{"compound": "Y2NiSiO6", "space_group": "P-1", "method": "r²SCAN+U", "remark": "the magnetic order is undecided", "largest atomic moment [μB]": 1.68, "magnetisation [T]": 0.18, "lead of parallel spins over the best other order [meV per magnetic atom]": 0.0}